First-principles data

According to r²SCAN, AlIr2Mg (P4/mmm, #123) has an interband ε2 (3 eV) of 11 and an interband ε2 (5 eV) of 6.3.
At the r²SCAN level, NbCr4Sn (F-43m) shows an interband ε2 (3 eV) of 24 and an interband ε2 (5 eV) of 12.
At the r²SCAN level, Ag6ZnGa5 (C2/m) shows an interband ε2 (0.5 eV) of 95, an interband ε2 (0.75 eV) of 64, an interband ε2 (1 eV) of 42, an interband ε2 (1.25 eV) of 29, an interband ε2 (1.5 eV) of 20 and an interband ε2 (2 eV) of 16.
According to r²SCAN, RuIr3O8 (Immm) has an interband ε2 (0.5 eV) of 38, an interband ε2 (0.75 eV) of 17, an interband ε2 (1 eV) of 13, an interband ε2 (1.25 eV) of 11, an interband ε2 (1.5 eV) of 9.9 and an interband ε2 (2 eV) of 4.0.
According to r²SCAN, ScMg3Cu8 (P3m1) has an interband ε2 (3 eV) of 7.7 and an interband ε2 (5 eV) of 5.0.
At the r²SCAN level, Al6PdSr2 (P-3m1, #164) shows an interband ε2 (3 eV) of 12 and an interband ε2 (5 eV) of 5.0.
At the r²SCAN level, Sn2GaMgBa (I-4m2, #119) shows an interband ε2 (3 eV) of 16 and an interband ε2 (5 eV) of 5.4.
At the r²SCAN level, ordered ScSn0.5Ge0.5 (P21/m, #11) shows an interband ε2 (3 eV) of 15 and an interband ε2 (5 eV) of 11.